CdAg2SiSeS3 (space group Cm) was studied in QSGW with the vertex, where its vertex-corrected QSGW band gap equals 2.30 eV and its minimum vertical gap E_g,dir at the vertex-corrected QSGW level equals 2.44 eV.

Within QSGW with the vertex, C20H19O4NS (space group P1) is found to have a vertex-corrected QSGW band gap of 5.46 eV and a minimum vertical gap E_g,dir at the vertex-corrected QSGW level of 5.47 eV.